DFT results

Mo(110) (clean surface), surface Mo atom (bonded to 10 Mo, and to Ga of the adsorbate; level with the adsorbate-free surface's top heavy atom; one of 2 alike) beside the adsorbed product of the step GaMe3 → GaMe2* + Me*, coverage 0.89 per nm² / r²SCAN+rVV10 (remark: the product may have lower forms) / shortest Mo–Mo bond length 2.65 angstrom / d_max(Mo–Mo) 3.23 angstrom / Mo–Ga(ads) bond length 2.63 angstrom